[GGA-PBE] CrMnV2O8 [C2/m]: volume = 12 Å³ per atom
[GGA-PBE] trigonal Al3AsP2 [P3m1]: volume = 22 Å³ per atom
[GGA-PBEsol] hexagonal Cl2IK3 [P-6m2] (remark: doubtful: it includes the strain energy of another functional's geometry): formation energy = -1.8 eV per atom
[r2SCAN meta-GGA] orthorhombic Al2As2Ga2PSb [Aem2], -4.5% biaxial strain in the (010) plane: mean electron effective mass = 0.18 electron masses